First-principles data

Calculations on Pm-3m SrTiO3(110) on P21/c La2Si2O7(011) with r2SCAN+rVV10 with HSE06 band edges yield a valence offset (film less substrate) of -0.17 eV and a conduction offset (film less substrate) of -3.78 eV.